{"compound": "BaRhGe3", "space_group": "I4mm", "system": "r2SCAN structure", "method": "r2SCAN + Boltzmann transport with a constant mean free path", "remark": "not checked against measurements", "three-axis-averaged transverse orbital Δρ/ρ(0) at Bℓ = 100 T nm (ℓ the mean free path) [%]": 1.1, "three-axis-averaged transverse orbital Δρ/ρ(0) at Bℓ = 1000 T nm (ℓ the mean free path) [%]": 28, "three-axis-averaged longitudinal orbital magnetoresistance at Bλ = 100 T·nm [%]": 0.48, "three-axis-averaged longitudinal orbital magnetoresistance at Bλ = 1000 T·nm [%]": 12}